Simulation summary

O on the N site next to C on the N site in zinc-blende BN (charge +1, spin 1/2, about C1 symmetry, nucleus: N with 4 B at 1.54 to 1.59 Å, 2.6 Å from the atom with the most spin) was studied in PBEsol on HSE06 geometries, where its isotropic ¹⁴N hfcc equals 2.89 MHz, its dipolar hyperfine coupling T of ¹⁴N (A∥ = A_iso + 2T) equals 2.98 MHz, its ¹⁴N quadrupole coupling constant e²qQ/h equals 0.42 MHz and its Voronoi atomic spin population ρ equals 0.046 electrons.

Within r2SCAN on HSE06 geometries, Zn on the Al site next to Ga on the Al site in wurtzite AlN (charge +1, spin 1, about Cs symmetry, nucleus: N with 2 Al at 1.90 Å, 1 Ga at 1.98 Å and 1 Zn at 2.11 Å, 3.25 Å from the atom with the most spin) (remark: in a test radical the isotropic part was over 25% off the all-electron value) is found to have an isotropic ¹⁴N hfcc of 14.8 MHz and a dipolar hyperfine coupling T of ¹⁴N (A∥ = A_iso + 2T) of 11.2 MHz.

S on the N site next to Li on the Ga site in wurtzite GaN (charge +1, spin 1, about Cs symmetry, nucleus: N with 3 Ga at 1.94 to 1.98 Å and 1 Li at 2.12 Å, with the most spin, mean of 2 alike) was studied in r2SCAN on HSE06 geometries (remark: in a test radical the isotropic part was over 25% off the all-electron value), where its isotropic ¹⁴N hfcc equals 23.1 MHz and its dipolar hyperfine coupling T of ¹⁴N (A∥ = A_iso + 2T) equals 16.3 MHz.